Compound & Symmetry & Theory & Result & experimental value \\
\hline
CoB & Pnma & r2SCAN & mass per unit volume 7.67 g cm⁻³; energy above the convex hull of competing phases -126 meV/atom; cohesive energy per atom 5.72 eV/atom; total DOS at the Fermi energy 0.11 per eV per atom & density = 7.25 g/cm³ (291 K) \\
cadmium indium selenide (Cd$_2$In$_2$Se$_5$) & Pm, #6 & r2SCAN+rVV10 & mass per unit volume 5.61 g cm⁻³; energy above the convex hull of competing phases 26 meV/atom; cohesive energy per atom 3.08 eV/atom & - \\